{"compound": "trigonal NiCuAs₂", "space_group": "P3̄m1", "method": "r2SCAN meta-GGA", "quadrupole coupling size (Cu) [MHz]": 18.3, "highest NQR line (Cu) [MHz]": 9.16, "field gradient Vzz (As) [×10²¹ V/m²]": 4.74, "field gradient's asymmetry (As)": 0.00, "quadrupole coupling size (As) [MHz]": 35.7, "highest NQR line (As) [MHz]": 17.8}
{"compound": "tetragonal Ba₂CaCu₂ZnO₆", "space_group": "P4/mmm", "method": "r2SCAN+U", "quadrupole coupling size (Ca) [MHz]": 1.11, "highest NQR line (Ca) [MHz]": 0.238, "field gradient Vzz (Cu) [×10²¹ V/m²]": -3.86, "field gradient's asymmetry (Cu)": 0.00, "quadrupole coupling size (Cu) [MHz]": 20.6, "highest NQR line (Cu) [MHz]": 10.3}
{"compound": "orthorhombic SrCu₂ZnAl", "space_group": "Imm2", "method": "r2SCAN meta-GGA", "quadrupole coupling size (Zn) [MHz]": 10.9, "highest NQR line (Zn) [MHz]": 3.26, "field gradient Vzz (Al) [×10²¹ V/m²]": -1.18, "field gradient's asymmetry (Al)": 0.22, "quadrupole coupling size (Al) [MHz]": 4.19, "highest NQR line (Al) [MHz]": 1.24}
{"compound": "tetragonal Sr₂Au₃In₄Ga", "space_group": "P4̄m2", "method": "r2SCAN meta-GGA", "quadrupole coupling size (Ga) [MHz]": 23.0, "highest NQR line (Ga) [MHz]": 11.5}